Calculated properties

With DFT-PBE, we obtain for NbHfCSn in R3m (at 1 GPa) an electronic density of states near the Fermi level (within about 0.2 eV) of 0.519 states/eV per atom and an average band velocity magnitude at E_F of 2.807 10⁵ m/s. With DFT-PBE, we obtain for CoAuCu2Sn4 in P3m1 (at 3 GPa) an electronic density of states near the Fermi level (within about 0.2 eV) of 0.415 states/eV per atom. With revPBE, we obtain for C15 ZrMn₂ in Fd-3m an electronic density of states near the Fermi level (within about 0.2 eV) of 1.061 states/eV per atom, a spin polarization around the Fermi energy of 43.09 % and a largest local magnetic moment (spin contribution) of 0.948 μ_B. Calculations on cubic Cu₄SnP₄ (copper tin phosphide) in P-43m with DFT-r2SCAN yield an electronic density of states near the Fermi level (within about 0.2 eV) of 0.463 states/eV per atom. Calculations on rhombohedral ordered GaP₀.₅As₀.₅ in R-3m (lattice fixed to that of Al₂PAs) with PBE+SOC yield an electronic density of states near the Fermi level (within about 0.2 eV) of 0.442 states/eV per atom and an average band velocity magnitude at E_F of 8.256 10⁵ m/s. With DFT-r2SCAN, we obtain for trigonal Au-Cu-In-Sn compound AuCuIn₂Sn₄ in P-3m1 (-0.8% (10-10) biaxial strain) an electronic density of states near the Fermi level (within about 0.2 eV) of 0.343 states/eV per atom, a total energy per atom referenced to zero strain of 0.646 meV per atom and a mean in-plane normal stress in the tension-positive convention of -0.494 GPa. With revPBE, we obtain for tetragonal Na-Y-Bi compound NaYBi₆ in P4/mmm (-2% (001) biaxial strain) (remark: doubtful: it relaxed to a cell whose proportions differ from the given one's by over 8%) an electronic density of states near the Fermi level (within about 0.2 eV) of 0.507 states/eV per atom, a total energy per atom referenced to zero strain of 1.496 meV per atom and a mean in-plane normal stress in the tension-positive convention of -0.085 GPa. With DFT (LDA), we obtain for α-Bi (remark: doubtful) an electronic density of states near the Fermi level (within about 0.2 eV) of 0.080 states/eV per atom. Calculations on monoclinic PtIr₃GeSi₃ in Pm (+2.4% axial strain in the [010] direction) with DFT-PBEsol yield an electronic density of states near the Fermi level (within about 0.2 eV) of 0.318 states/eV per atom, a total energy per atom referenced to zero strain of 3.722 meV per atom and a tension-positive uniaxial stress of 3.138 GPa. With SCAN, we obtain for orthorhombic Ti-W compound Ti₂W₃ in Fmmm (-2.25% (010) biaxial strain) an electronic density of states near the Fermi level (within about 0.2 eV) of 1.024 states/eV per atom. With DFT (LDA), we obtain for trigonal CaAl₂Ge₂ (calcium aluminum germanide) in P-3m1 (+1.6% [0001] uniaxial strain, lateral dimensions fixed) an electronic density of states near the Fermi level (within about 0.2 eV) of 0.114 states/eV per atom, a total energy per atom referenced to zero strain of 1.725 meV per atom and a tension-positive uniaxial stress of 1.609 GPa. Calculations on Cu2TlSe2 in I4/mmm with LDA (VWN) yield an electronic density of states near the Fermi level (within about 0.2 eV) of 0.450 states/eV per atom. With r2SCAN+rVV10, we obtain for FeB-type YNi in Pnma an electronic density of states near the Fermi level (within about 0.2 eV) of 0.694 states/eV per atom. Calculations on cubic Co-Fe compound Co₃Fe in Pm-3m with RPBE yield an electronic density of states near the Fermi level (within about 0.2 eV) of 0.931 states/eV per atom, an average band velocity magnitude at E_F of 3.689 10⁵ m/s, a spin polarization around the Fermi energy of -67.26 % and a largest local magnetic moment (spin contribution) of 2.779 μ_B. With PBEsol+SOC, we obtain for hexagonal MoC (molybdenum carbide) in P6₃/mmc an electronic density of states near the Fermi level (within about 0.2 eV) of 0.351 states/eV per atom. Calculations on a two-dimensional crystal of VW₂S₅Se (lattice fixed to that of NbW₂S₅Se) with DFT-PBE yield an electronic density of states near the Fermi level (within about 0.2 eV) of 0.343 states/eV per atom, a spin polarization around the Fermi energy of -0.07 % and a largest local magnetic moment (spin contribution) of 0.337 μ_B.